Computed values

With r2SCAN molecular dynamics, we obtain for one impact of a neutral 25 eV Ar atom on Cl-terminated Ge(100)-(2×1) (one Cl per dimer atom) (normal incidence, impact parameter 0.71 Å to Ge (2.6 Å below the top) and 1.29 Å to another Ge (4.0 Å below the top), slab at 0 K) (remark: not checked against measurements; one trajectory, not a mean) a number of ruptured slab bonds left unhealed between the remaining atoms after relaxation of 4 and a number of bonds created between the surviving slab atoms after relaxation of 4.
Calculations on one impact of a neutral 25 eV Xe atom on pristine Si(100) in the p(2×2) asymmetric-dimer structure (θ_i = 0° from the normal, aim point 0.1 Å off the topmost Si, impact parameter b = 0.10 Å (top Si) and 1.82 Å (Si, 1.4 Å deep), T_slab = 0 K) with RPBE molecular dynamics (remark: not checked against measurements; one trajectory, not a mean) yield a number of ruptured slab bonds left unhealed between the remaining atoms after relaxation of 6 and a number of bonds created between the surviving slab atoms after relaxation of 11.
Calculations on one impact of a neutral 50 eV Ar atom on reconstructed bare β-Si3N4(0001) (55° off-normal incidence, trajectory 0.82 Å from N 0.5 Å beneath the top and 1.53 Å from Si 1.9 Å beneath the top, 0 K substrate) with r2SCAN molecular dynamics (remark: not checked against measurements; one trajectory, not a mean) yield a number of ruptured slab bonds left unhealed between the remaining atoms after relaxation of 8 and a number of bonds created between the surviving slab atoms after relaxation of 5.